According to HSE06 on r²SCAN geometries, an O atom (bonded to 2 In, 1 Ga and 1 Zn at 1.85 to 2.22 Å) in amorphous InGaZnO4 (cooled at 3 K/ps) (defect-free, quenched sample 4) (remark: such values missed their lab check; a learned potential made the glass) has a quadrupole coupling C_Q of ¹⁷O of -2.63 MHz.